Computed values

Q: What does GGA-PBEsol give for CdLi3 (space group Fm-3m, No. 225) (+1.5% axial strain along [111] at fixed cross-section)?
A: The avg. NN distance r_NN is 2.847 angstrom, the distance from lithium to the closest atom in its first coordination shell is 2.847 angstrom and the maximum first-shell bond length around lithium is 2.889 angstrom.

Q: What does optB88-vdW give for NbWS2Se2 (space group P-6m2) (+1% biaxial strain in the (0001) plane)?
A: The mean density of states in a window of roughly ±0.2 eV centred on E_F is 0.534 states/eV per atom, the energy difference ΔE with respect to the unstrained lattice is 3.008 meV atom⁻¹ and the average in-plane stress (tensile positive) is 2.217 GPa.

Task: estimate the r²SCAN result for Ga2PSb (space group P3m1, No. 156).
Answer: lattice parameter along the a axis 4.081 angstrom, lattice constant c 6.764 angstrom, ρ_calc 4.974 g/cm³ and avg. NN distance r_NN 2.442 angstrom

Q: What does PET-OMAD-S (machine-learned potential) give for HgZnSiTe4 (space group I-4)?
A: The bulk elastic modulus is 28 GPa.

Task: estimate the GGA-PBEsol result for InGa3As2Sb2 (space group Cmm2) (remark: doubtful: it includes the strain energy of another functional's geometry).
Answer: E_f -0.14 eV per atom

Task: estimate the GGA-PBE result for Mn2Co3S2 (space group R-3m, No. 166) (-3% biaxial strain parallel to (0001)).
Answer: calculated band-gap energy 0.00 eV

Task: estimate the PBE+D3(BJ) result for Ga2B4N3P3 (space group Cm, No. 8).
Answer: mean density of states in a window of roughly ±0.4 eV centred on E_F 0.084 states/eV per atom

Q: What does r²SCAN give for ZrHf2O6 (space group I4/mmm, No. 139) (P = 4 GPa)?
A: The lattice parameter along the a axis is 3.556 angstrom, the lattice constant c is 15.09 angstrom, the ρ_calc is 9.474 g/cm³ and the avg. NN distance r_NN is 2.174 angstrom.